Computed values

nitrogen-on-oxygen substitutional defect in amorphous indium-gallium-zinc oxide (In:Ga:Zn molar ratio of 3:1:1), charge +1, as N bonded to an O, with O bonded to Ga at 1.95 Å, Ga at 1.96 Å, and N bonded to Zn at 1.95 Å, Zn at 2.01 Å, In at 2.27 Å
functional: r²SCAN
remark: a learned potential made the glass
length of the O–N bond: 1.552 Å
largest harmonic vibrational wavenumber with only the defect atoms free to move: 717 cm-1
AIM charge q(O) of that atom: -0.90 e
AIM charge q(N) of that atom: -0.86 e

N on O's site in amorphous In-Ga-Zn oxide (In:Ga:Zn = 4:1:1), charge +1, as N bonded to an O, with O bonded to In at 2.12 Å, In at 2.24 Å, In at 2.60 Å, and N bonded to In at 2.08 Å, In at 2.21 Å, In at 2.23 Å
functional: r²SCAN
remark: a learned potential made the glass
length of the O–N bond: 1.531 Å
largest harmonic vibrational wavenumber with only the defect atoms free to move: 761 cm-1
AIM charge q(O) of that atom: -0.88 e
AIM charge q(N) of that atom: -0.85 e

N on O's site in amorphous In-Ga-Zn oxide (In:Ga:Zn = 2:1:2), charge +1, as N bonded to an O, with O bonded to Ga at 2.00 Å, In at 2.16 Å, and N bonded to Ga at 1.88 Å, Ga at 1.91 Å
functional: r²SCAN
remark: a learned potential made the glass
length of the O–N bond: 1.506 Å
largest harmonic vibrational wavenumber with only the defect atoms free to move: 832 cm-1
AIM charge q(O) of that atom: -0.90 e
AIM charge q(N) of that atom: -0.91 e

amorphous indium gallium oxide (3:1 In:Ga) with one O replaced by N, charge +1, as N bonded to an O, with O bonded to In at 2.22 Å, In at 2.22 Å, and N bonded to Ga at 1.97 Å, In at 2.20 Å, In at 2.21 Å
functional: r²SCAN
remark: a learned potential made the glass
length of the O–N bond: 1.489 Å
largest harmonic vibrational wavenumber with only the defect atoms free to move: 840 cm-1
AIM charge q(O) of that atom: -0.90 e
AIM charge q(N) of that atom: -0.87 e

nitrogen-on-oxygen substitutional defect in amorphous indium-gallium-zinc oxide (In:Ga:Zn molar ratio of 2:1:1), charge +1, as N bonded to an O, with O bonded to Zn at 1.91 Å, In at 2.28 Å, In at 2.33 Å, and N bonded to In at 2.16 Å, In at 2.18 Å, In at 2.20 Å
functional: r²SCAN
remark: a learned potential made the glass
length of the O–N bond: 1.555 Å
largest harmonic vibrational wavenumber with only the defect atoms free to move: 776 cm-1
AIM charge q(O) of that atom: -0.92 e
AIM charge q(N) of that atom: -0.92 e

amorphous indium gallium oxide (1:5 In:Ga) with one O replaced by N, charge +1, as N bonded to an O, with O bonded to Ga at 1.97 Å, Ga at 2.00 Å, and N bonded to Ga at 1.92 Å, Ga at 1.92 Å, Ga at 1.95 Å
functional: r²SCAN
remark: a learned potential made the glass
length of the O–N bond: 1.555 Å
largest harmonic vibrational wavenumber with only the defect atoms free to move: 796 cm-1
AIM charge q(O) of that atom: -0.87 e
AIM charge q(N) of that atom: -0.97 e

one N atom replacing one O atom in a-InGaZnO4, charge +1, as N bonded to an O, with O bonded to Zn at 1.99 Å, In at 2.04 Å, and N bonded to Ga at 1.91 Å, Zn at 2.12 Å, In at 2.23 Å
functional: r²SCAN
remark: a learned potential made the glass
length of the O–N bond: 1.509 Å
largest harmonic vibrational wavenumber with only the defect atoms free to move: 817 cm-1
AIM charge q(O) of that atom: -0.86 e
AIM charge q(N) of that atom: -0.91 e

amorphous indium zinc oxide (1:3 In:Zn) with one O replaced by N, charge +1, as N bonded to an O, with O bonded to Zn at 2.01 Å, Zn at 2.17 Å, In at 2.20 Å, and N bonded to Zn at 1.96 Å, Zn at 2.00 Å, Zn at 2.02 Å
functional: r²SCAN
remark: a learned potential made the glass
length of the O–N bond: 1.555 Å
largest harmonic vibrational wavenumber with only the defect atoms free to move: 729 cm-1
AIM charge q(O) of that atom: -0.92 e
AIM charge q(N) of that atom: -0.86 e

amorphous indium gallium oxide (1:2 In:Ga) with one O replaced by N, charge +1, as N bonded to an O, with O bonded to Ga at 2.13 Å, In at 2.21 Å, and N bonded to Ga at 1.92 Å, Ga at 1.97 Å, Ga at 2.09 Å
functional: r²SCAN
remark: a learned potential made the glass
length of the O–N bond: 1.540 Å
largest harmonic vibrational wavenumber with only the defect atoms free to move: 750 cm-1
AIM charge q(O) of that atom: -0.87 e
AIM charge q(N) of that atom: -0.97 e

nitrogen-on-oxygen substitutional defect in amorphous indium-gallium-zinc oxide (In:Ga:Zn molar ratio of 4:2:3), charge +1, as N bonded to an O, with O bonded to In at 2.15 Å, Ga at 2.33 Å, In at 2.58 Å, and N bonded to In at 2.08 Å, In at 2.22 Å, In at 2.25 Å
functional: r²SCAN
remark: a learned potential made the glass
length of the O–N bond: 1.524 Å
largest harmonic vibrational wavenumber with only the defect atoms free to move: 740 cm-1
AIM charge q(O) of that atom: -0.91 e
AIM charge q(N) of that atom: -0.85 e

nitrogen-on-oxygen substitutional defect in amorphous indium-gallium-zinc oxide (In:Ga:Zn molar ratio of 2:2:1), charge +1, as N bonded to an O, with O bonded to In at 2.12 Å, Ga at 2.19 Å, and N bonded to Ga at 1.96 Å, In at 2.14 Å, In at 2.16 Å
functional: r²SCAN
remark: a learned potential made the glass
length of the O–N bond: 1.473 Å
largest harmonic vibrational wavenumber with only the defect atoms free to move: 853 cm-1
AIM charge q(O) of that atom: -0.85 e
AIM charge q(N) of that atom: -0.87 e

amorphous indium gallium oxide (2:1 In:Ga) with one O replaced by N, charge +1, as N bonded to an O, with O bonded to In at 2.15 Å, In at 2.30 Å, and N bonded to Ga at 1.87 Å, In at 2.17 Å, In at 2.31 Å
functional: r²SCAN
remark: a learned potential made the glass
length of the O–N bond: 1.515 Å
largest harmonic vibrational wavenumber with only the defect atoms free to move: 788 cm-1
AIM charge q(O) of that atom: -0.86 e
AIM charge q(N) of that atom: -0.92 e